Simulation summary

Crystal; Symmetry; Case; Functional; Remark; Result
amorphous InGaZnO4 with a surface OH density of 6.9 nm⁻²; -; "band of the bend of OH bonded to Ga (mixed with the bend of OH bonded to two Zn; one mode per cell) at the reacting site before the step O-SiH3* + H2O → O-SiH2(OH)* + H2 (earlier: SiH3(NiPr2) binds at O-H and loses NiPr2 as HNiPr2), 1.2 nm² cell"; rev-vdW-DF2; "not checked against measurements; one small patch, and a learned potential made the glass"; infrared intensity (per cell, field normal to the surface) 5.6 km/mol
AlN(10-10), with one OH on each top Al and one H on each top N; -; "W atom (in F5W; bonded to 5 F, and to O of the surface) of the adsorbed product of the step O-H* + WF6 → O-WF5* + HF, coverage 1.08 per nm²"; r2SCAN on r2SCAN+rVV10 geometries; "the surface is metastable, as it has a lower form; the product may have lower forms"; Bader charge of W (ground state) 3.35 e
dissociation of adsorbed Si3H8 into adsorbed SiH3SiH2 and SiH3 on Si-terminated NiSi2(111) with 15.6 preadsorbed Ni atoms per nm²; -; 1.15 nm² cell; harmonic transition-state theory on r2SCAN+rVV10//rev-vdW-DF2; "the same calculation in rev-vdW-DF2 missed its lab check on clean surfaces' barriers; an adsorbate has partly split; it may split as it lands; the barrier may be far too high, as the path may not begin at the reactant's lowest pose; the saddle is mainly another motion than the bond's breaking"; "log10 of the forward rate constant in s⁻¹ (200 °C) 5.4; log10 of the forward rate constant in s⁻¹ (300 °C) 6.7; log10 of the forward rate constant in s⁻¹ (400 °C) 7.7"
reaction Ru(dmbd)(CO)3* → Ru(CH3C(CH)C(CH2)CH3)(CO)3* + H* on Ru(10-15) precovered with 5.9 O per nm²; -; 1.69 nm² cell, dmbd: 2,3-dimethylbutadiene; harmonic transition-state theory on optB88-vdW//rev-vdW-DF2; "the same calculation in rev-vdW-DF2 missed its lab check on clean surfaces' barriers; the search may have missed a lower arrangement of the layer; may be too fast, as any rise to the separated fragments isn't counted"; "log10 of the forward rate constant in s⁻¹ (200 °C) 0.1; log10 of the forward rate constant in s⁻¹ (300 °C) 2.5; log10 of the forward rate constant in s⁻¹ (400 °C) 4.1; log10 of the reaction probability per collision from the gas (300 °C, if the layer doesn't block it) 0.0"
hydroxylated monoclinic HfO2(-111), with 2.3 terminal OH, 2.3 bridging OH and 2.3 H2O per nm²; -; Mo atom (bonded to 6 C) of intact adsorbed Mo(CO)6, coverage 0.76 per nm²; r2SCAN ΔSCF on r2SCAN+rVV10 geometries; "not checked against measurements; less sure for a transition metal in a compound"; "core-level Mo 3d5/2 binding-energy shift (relative to Mo bonded to 6 C in gaseous hexacarbonylmolybdenum) -0.45 eV; initial-state part of the Mo 3d5/2 shift (relative to Mo bonded to 6 C in gaseous hexacarbonylmolybdenum) 0.37 eV; final-state (screening) part of the Mo 3d5/2 shift (relative to Mo bonded to 6 C in gaseous hexacarbonylmolybdenum) -0.82 eV"
a shorted capacitor of polar (Pca21) Hf0.5Zr0.5O2 (001) between Ta-ended TaN(111) electrodes; -; 8 cation planes thick, ordered alloy, rock-salt TaN strained to fit the film, abrupt single-domain model, polarization counted from cubic fluorite, with 1/2 O removed and 1/2 N added for each outermost cation at its top interface; PBEsol with a finer k-mesh on r2SCAN+rVV10 geometries; "not checked against measurements; an electrode reconstructed"; energy difference between the polarities (polarized up minus down) 0.80 J/m²
clean aluminum (111) surface; -; ordered monolayer of the phosphonic acid C18H39O3P (R-PO(OH)2 → RPO3H* + ½ H2, R = octadecyl); BEEF-vdW on rev-vdW-DF2 geometries; "not checked against measurements; a thicker slab binds a little more weakly; a small difference, which magnifies errors"; "reaction energy per added molecule (on going from 3.63 to 4.15 per nm², negative if favourable) -1.4 eV; reaction energy per added molecule (on going from 4.15 to 4.84 per nm², negative if favourable) -3.0 eV"
atomic H adsorbed on Al/Ni-terminated NiAl(110) precovered with 2.4 dmap per nm²; -; 1.64 nm² cell, dmap: 1-dimethylamino-2-propoxide; r2SCAN+rVV10//rev-vdW-DF2; "the same calculation in rev-vdW-DF2 missed its lab check on clean surfaces; the layer rearranges into a lower form than its reference"; formation energy (against H2(g)) -0.47 eV
Si(001)-(2×1) slab with the remaining surface sites passivated by hydrogen; -; "band of the bend of CH bonded to C and Si (the lower in wavenumber of 2 such; one mode per cell) at the reacting site after the step C2H2(g) → C2H2* (at the two atoms of one dimer (bare Si and bare Si)), 2.4 nm² cell"; DFT (PBEsol); "not checked against measurements; the product may have lower forms; rough, from few k-points"; infrared intensity (per cell, summed over both in-plane directions) 540 km/mol
reaction Si2Cl6* → 2 SiCl3* on Si-terminated tetragonal MoSi2(112) precovered with 1.8 C6H6 per nm²; -; 1.65 nm² cell; harmonic transition-state theory on r2SCAN+rVV10//rev-vdW-DF2; "the same calculation in rev-vdW-DF2 missed its lab check on clean surfaces' barriers; only an estimate, as no saddle converged; may be too fast, as any rise to the separated fragments isn't counted; further bonds break past the saddle"; "log10 of the forward rate constant in s⁻¹ (200 °C) -2.3; log10 of the forward rate constant in s⁻¹ (300 °C) 0.2; log10 of the forward rate constant in s⁻¹ (400 °C) 2.0; log10 of the reaction probability per collision from the gas (300 °C, if the layer doesn't block it) -10.7"
NH2/NH-terminated β-Si3N4(0001) (6.0 and 6.0 nm⁻², respectively); -; reaction N-H* + SiMe2Cl2 → N-SiMe2Cl* + HCl (first ligand exchange), 1.50 nm² cell; transition-state theory on rev-vdW-DF2//r2SCAN+rVV10; r2SCAN+rVV10 missed its lab check on barriers; "log10 of the rate of crossing the barrier in s⁻¹ (from the gas at 1 Torr, per free site, 100 °C) -5.4; log10 of the rate of crossing the barrier in s⁻¹ (from the gas at 1 Torr, per free site, 200 °C) -4.4; log10 of the rate of crossing the barrier in s⁻¹ (from the gas at 1 Torr, per free site, 300 °C) -3.7; log10 of the rate of crossing the barrier in s⁻¹ (from the gas at 1 Torr, per free site, 400 °C) -3.2; log10 of the rate constant of crossing the barrier in s⁻¹ (from the adsorbed state, 100 °C) 2.0; log10 of the rate constant of crossing the barrier in s⁻¹ (from the adsorbed state, 200 °C) 4.0"
reaction ScI3* + H* → ScI2* + HI* on Al/Sc-terminated Al3Sc(111) precovered with 10.3 H per nm²; -; 1.16 nm² cell; rev-vdW-DF2; "this method missed its lab check on clean surfaces' barriers; the path's real top is probably higher; only an estimate, as no saddle converged"; activation barrier from the separately adsorbed reactants 2.39 eV
N dangling bond (backed by two Si) near the interface of Si2N2O on Si(001); -; 3.2 Å into the amorphous Si2N2O from interface 2, total charge 0, reaction: N• + H2 → N-H + H; r2SCAN meta-GGA; "one path at one site in one model; only one step of a longer route, starting from an intermediate; not checked against measurements"; reverse barrier 0.64 eV
gas-phase reaction MoOCl4 + SiH3OSiOSiH3 → MoO(SiCl(OSiH3)2)Cl3; -; "second reactant: a molecular model of a twofold Si, which is a silylene; surface modeled: silica"; ωB97X-D3(BJ); -; "reaction entropy at 298 K and 1 bar -181.4 J/(mol K); zero-point contribution to the reaction enthalpy 7.9 kJ/mol"
diamond-cubic Ge; -; substitutional Bi atom neighboring a substitutional Si atom (Bi_Ge–Si_Ge), at the measured lattice, charge +1, C3v symmetry, local vibrational mode: the highest of 2, 2-fold degenerate; DFT (PBEsol); -; harmonic wavenumber (64-site cell, one k-point) 390 cm-1
Si2N2O; Cmc21; B on Si's site next to P on Si's site, in its lowest form at each charge; r2SCAN meta-GGA; "its two charges lie on unlike sites or axes; one charge would lose its carrier to a band; not checked against measurements"; "transition level above valence band (+1/0) -0.26 eV; pressure coefficient of the transition level's height above the valence band (+1/0) 63 meV/GPa; pressure coefficient of the transition level's depth below the conduction band (+1/0) 3 meV/GPa"
Hf(HBr)(NH2)Br2(a) → Hf(NH2)Br2(a) + HBr(a), HfN(100), Hf/N termination; -; -; rev-vdW-DF2; "this method missed its lab check; a structure isn't fully relaxed; a bond is so stretched that an adsorbate may be little more than its pieces; freeing the products takes more than this barrier; the barrier may be far too high, as the path may not begin at the reactant's lowest pose; only an estimate, as no saddle converged; a reactant or product has no intact minimum"; activation barrier from the adsorbed reactant 0.42 eV
hafnon (HfSiO4); -; Si-site B neighboring Hf-site Y (B_Si–Y_Hf), charge -1, spin 1/2, about Cs symmetry, nucleus: O with 1 B at 1.49 Å and 2 Hf at 2.21 to 2.45 Å, 2.04 Å from the atom with the most spin; PBEsol on HSE06 geometries; the sign means little, as η is near 1; quadrupole coupling eQVzz/h of ¹⁷O 8.22 MHz
a single N adatom on Nb(110); -; -; RPBE; the same calculation in r2SCAN+rVV10 missed its lab check on barriers; hopping diffusion barrier in the easiest direction 1.040 eV
a-Ga-Zn-O (cation ratio Ga:Zn = 1:5); -; O atom (neighbours Zn at 1.93 Å (which has 4 O), Zn at 1.97 Å (4 O), Zn at 1.99 Å (4 O), Zn at 2.02 Å (5 O)), defect-free, quenched sample 7, rearranged to a lower form, 1 eV broadening, energy scale calibrated to ZnO's measured peak; r2SCAN with a full core hole; "not checked against measurements; a learned potential made the glass"; "peak cross-section of the O K-edge absorption (1st of 4 peaks) 0.92 Mb; peak cross-section of the O K-edge absorption (2nd of 4 peaks) 0.98 Mb; peak cross-section of the O K-edge absorption (3rd of 4 peaks) 0.44 Mb; peak cross-section of the O K-edge absorption (4th of 4 peaks) 0.41 Mb"
amorphous In-Ga-Zn oxide (In:Ga:Zn = 4:1:1); -; "O atom (bonded to 1 In, 1 Ga and 1 Zn; 3.51 Å from the defect) at an O vacancy (charge +2; the missing O was bonded to 2 In and 1 Ga; nearest metals In at 2.5 Å, Ga at 2.6 Å, In at 2.6 Å, In at 3.2 Å and In at 3.5 Å)"; HSE06 on r2SCAN geometries; "such values missed their lab check; a learned potential made the glass"; quadrupole coupling C_Q of ¹⁷O 5.08 MHz
tetragonal rutile SnO2; -; Sn-site Ni (Ni_Sn), net spin 0 μB at charge 0 and 1 μB at charge -1, in a metastable form at charge -1; HSE06 hybrid DFT; such energies were too low in their lab check; "vertical emission energy if radiative (electron capture at charge 0) 0.62 eV; vertical photoionization energy (electron release from charge -1) 2.41 eV; vertical emission energy if radiative (hole capture at charge -1) 0.45 eV; vertical photoionization energy (hole release from charge 0) 2.24 eV"
α-quartz SiO2; -; Si-site Mg neighboring Si-site P (Mg_Si–P_Si), net spin 1 μB at charge -2 and 0 μB at charge -3; HSE06 hybrid DFT; "one charge is never the lowest (negative U); the pair isn't bound at some charges; an unsure charge correction; such values missed their lab check"; "relaxation energy (charge -2, from the geometry of charge -3) 2.91 eV; relaxation energy (charge -3, from the geometry of charge -2) 2.82 eV"
ZrHCl3 on Al-terminated ZrAl3(110) with the ZrAl₃-type (D0₂₃) structure; -; -; r2SCAN+rVV10//rev-vdW-DF2; the same calculation in rev-vdW-DF2 missed its lab check; formation energy (against Zr(s), HCl(g) and H2(g)) -6.90 eV
hydroxyl-covered monoclinic ZrO2(-111) with a bridging OH density of 4.5 × 10¹⁴ cm⁻²; -; "C atom (bonded to O and Co; one of 6 alike) of intact adsorbed dicobalt hexacarbonyl tert-butylacetylene, coverage 0.75 per nm²"; r2SCAN ΔSCF on r2SCAN+rVV10 geometries; "its lab check passed, but had no case like this; at best metastable, as a reacted form is lower; less sure, as electrons probably drifted into a level that the hole pulls down"; core-level C 1s binding energy (from the vacuum level of the adsorbate-free surface, calibrated to one measured line) 292.49 eV
clean copper (110) surface; -; ordered monolayer of the thiol C4H10S (R-SH → RS* + ½ H2, R = butyl), 3.72 molecules per nm², 1 per cell; optB88-vdW on rev-vdW-DF2 geometries; "this kind of calculation missed its lab check; without the metal adatoms that real thiolates bind; such changes were mostly too negative; noisy by about 0.05 eV; a thicker slab binds a little more weakly"; change in work function on coating -0.75 eV
a free-standing (001) film of 6 cation layers cut from monoclinic (P21/c) Hf0.5Zr0.5O2; -; Hf and Zr in alternate planes, 2×1 cell, bare, doped with 1 La for Hf and 1 F for O per 53 Å² cell, dopants in the outermost cation layer at the face with the lower vacuum level before doping; PBEsol on r2SCAN+rVV10 geometries; not checked against measurements; "solution energy (taking up hexagonal La2O3 and HF and giving off monoclinic HfO2 and H2O) -2.615 eV per La; change on doping in the vacuum-level step (face with the higher vacuum level before doping minus face with the lower vacuum level before doping) 0.89 eV"
amorphous Ga-Zn oxide (Ga:Zn = 1:2); -; "Zn atom (bonded to 4 O; 3.77 Å from the defect) (the higher in coupling of 2 such) at an O vacancy with one H 3.8 Å away (charge -1; as H on metal; the missing O was bonded to 2 Ga and 1 Zn; the metals nearest to the vacant site are Zn at 1.7 Å, Ga at 1.8 Å, Zn at 2.1 Å, Zn at 2.4 Å and Zn at 2.8 Å)"; HSE06 on r2SCAN geometries; "such values missed their lab check; a learned potential made the glass; metals trap two of the electrons, and in HSE06 such forms are almost never as stable as charge +1"; quadrupole coupling C_Q of ⁶⁷Zn 37.0 MHz
a single Sb adatom at an A step (with a square microfacet) of Co(0001); -; -; r2SCAN+rVV10; -; energy at the step's foot relative to the terrace -0.746 eV
a-In-Zn-O (cation ratio In:Zn = 1:2); -; "In atom (neighbours O at 2.08, 2.14, 2.15 and 2.18 Å; H at 1.87 Å; nearest metal In at 3.10 Å; 1.87 Å from the defect) at an O vacancy holding two H (charge 0; as two H on metals; the missing O was bonded to 2 In and 2 Zn; nearest metals In at 2.1 Å, Zn at 2.2 Å, Zn at 2.4 Å, In at 2.8 Å and Zn at 3.0 Å)"; HSE06 ΔSCF on r2SCAN geometries; "not checked against measurements; a learned potential made the glass; includes a lasting rearrangement of the glass"; core-level In 3d binding-energy shift (relative to its element's mean in the defect-free film) 0.07 eV
BaTiO3 (perovskite, 8 f.u. cell, 4 Bi in place of Ba, 4 Sc in place of Ti); -; one quasi-random cell, stress-free, space group Cc, pseudocubic axes a ≤ b ≤ c; PBEsol on r2SCAN+rVV10 geometries; not checked against measurements; "mean Born effective charge of O along a -2.88 e; mean Born effective charge of O along b -2.88 e; mean Born effective charge of O along c -2.57 e"
a-In-Zn-O (cation ratio In:Zn = 1:3); -; In atom (bonded to 5 O at 2.08 to 2.22 Å), defect-free, quenched sample 5; LAK on r2SCAN geometries; "such values missed their lab check, which had only other elements; a learned potential made the glass"; quadrupole coupling C_Q of ¹¹⁵In -151 MHz